Calculated properties

| crystal | case | theory | remark | result |
|---|---|---|---|---|
| an As vacancy near the interface of pseudomorphic Al0.25Ga0.75As on GaAs(001) | 6.4 Å into the GaAs from interface 1, at a site bonded to 4 Ga | DFT-HSE06 | one site in one model | total spin magnetization in charge state -1 0.00 Bohr magnetons; minimum gallium–gallium separation across the vacancy in the -1 charge state 2.79 angstrom |
| hexagonal BN | aluminum–boron defect pair (Al_{B}–B_{N}), at the measured lattice, charge +3, spin 1/2, about Cs symmetry, nucleus: B with 3 N at 1.56 to 1.57 Å and 1 Al at 2.13 Å, part of the defect and with the most spin | r2SCAN on HSE06 geometries | in a test radical the isotropic part was over 25% off the all-electron value | isotropic ¹¹B hyperfine coupling constant 180 MHz; ¹¹B anisotropic hyperfine constant b (A∥ = a + 2b) 35.2 MHz |
| aqueous cleavage of the Si-Ge bond of SiH-Ge at a corner of a ten-atom cage cut from silicon and capped with H, as on a (111) face, with Si elsewhere (a cluster model of SiGe) by F⁻ | with 3 extra explicit water molecules and 1 M etchant, via an associative route | PBE0-D3(BJ)/SMD//B3LYP-D4 | this method missed its lab check; no saddle was found, so a constrained structure stands in for it | Gibbs free energy of TS2 (Si–Ge bond cleavage) relative to the separated reactants at 25 °C 92.1 kJ mol⁻¹; ΔG(isolated reactants → TS3) at 25 °C with the Si-O bond forming in TS3 95.2 kJ mol⁻¹ |
| gas-phase dissociative electron attachment e⁻ + TeCl(OSiMe3) → TeCl⁻ + OSiMe3 | - | ωB97M-V//ωB97X-D3(BJ) | not checked against measurements | 0 K thermochemical limit for the reaction 0.49 eV |